TPSS gives a sheet of SnSb2Te4 (R-3m) (1 layer) (remark: doubtful: it includes the strain energy of another functional's geometry) an E_f of -0.2 eV/atom.

MACE-MPA-0 (machine-learned potential) predicts that Bi2GaSbTe6 (Cm) has an E_f of 0.0 eV/atom.

AM05 predicts that TiWRuCu (P4mm) (remark: doubtful: it includes the strain energy of another functional's geometry) has an E_f of 0.1 eV/atom.

PBEsol predicts that BaReO3 (P63/mmc) has an E_f of -2.0 eV/atom.

SevenNet-0 (machine-learned potential) gives ZrMoP (P-62m) an E_f of -1.0 eV/atom.

As measured, FeTe2 (Pnnm) has a formation enthalpy of -17.3 kcal/mol (ε, 298 K). RPBE gives marcasite FeTe2 (Pnnm) (remark: doubtful: it includes the strain energy of another functional's geometry) an E_f of -0.1 eV/atom.

PBE predicts that ordered Sr0.75Ca0.25 (Pm-3m) has an E_f of 0.0 eV/atom.

PBE+D3(BJ) predicts that a sheet of HfTiS2Se2 (Pm) (1 layer) has an E_f of -1.3 eV/atom.

r²SCAN predicts that MgIn5 (P-62m) (remark: doubtful: it includes the strain energy of another functional's geometry) has an E_f of 0.0 eV/atom.

PET-OMat-S (machine-learned potential) predicts that HfTiVN3 (P3m1) has an E_f of -1.5 eV/atom.

RPBE predicts that ordered Al0.5In1.5O3 (R3) (remark: doubtful: it includes the strain energy of another functional's geometry) has an E_f of -1.7 eV/atom.

PET-MAD-S 1.6 (machine-learned potential) predicts that SrCaCu2Sb2 (P-3m1) has an E_f of -0.8 eV/atom.

TPSS predicts that Ga5N2P2As (R3m) (remark: doubtful: it includes the strain energy of another functional's geometry) has an E_f of -0.2 eV/atom.

PBE gives BaSrTi2O6 (Fm-3m) an E_f of -3.1 eV/atom.

PBE gives Mg6CdHgF16 (C2/m) (remark: doubtful: the cell isn't fully relaxed) an E_f of -3.0 eV/atom.

r²SCAN predicts that SnMoO5 (Pmc21) has an E_f of -1.7 eV/atom.

PBEsol gives Ga2Al2SiO8 (Cm) (remark: doubtful: it includes the strain energy of another functional's geometry) an E_f of -2.5 eV/atom.

r²SCAN gives Hg4Mg5ZnS4Te6 (Pm) (remark: doubtful: it includes the strain energy of another functional's geometry) an E_f of -0.7 eV/atom.

PBE gives In3Al2As2Sb3 (Imm2) an E_f of -0.2 eV/atom.

SevenNet-l3i5 (machine-learned potential) gives Ti2NbCo9 (Cmmm) an E_f of -0.3 eV/atom.

r²SCAN+D4 predicts that Na2AgAl3O6 (C2/m) has an E_f of -2.6 eV/atom.

SevenNet-0 (machine-learned potential) gives InGaAl2O6 (R3) an E_f of -2.3 eV/atom.

LDA predicts that In2SSe2 (Cm) (remark: doubtful: it includes the strain energy of another functional's geometry) has an E_f of -0.5 eV/atom.

optB88-vdW gives an ultrathin sheet of Janus PtSSe (P3m1) (1L) (remark: doubtful: it includes the strain energy of another functional's geometry) an E_f of -0.3 eV/atom.